Simulation summary

| crystal | system | method | remark | intrinsic activation barrier (referenced to the adsorbed reactants) [eV] | TS energy relative to isolated reactants [eV] | activation energy of the reverse reaction [eV] |
|---|---|---|---|---|---|---|
| amorphous SiO$_{2}$ with a surface OH density of 4.1 nm⁻² | etch step (*O)3Si(OH) + H3PO4(g) → (*O)2Si(OH)(OPO(OH)2) + *OH (H3PO4 breaking the Si-O back bond), at the Si that starts bonded to O at 1.59, O at 1.62, O at 1.64 and O at 1.65 Å, whose 1.65 Å bond breaks, 1.45 nm² cell | HSE06-D3(BJ)//r²SCAN+rVV10 with a ωB97M-V cluster correction | r2SCAN+rVV10 missed its lab check on barriers; a higher saddle may lie on the way; one patch of a glass that a learned potential made; one site of one small amorphous model; the surface is metastable, as it has a lower form | 1.12 | -0.33 | 1.00 |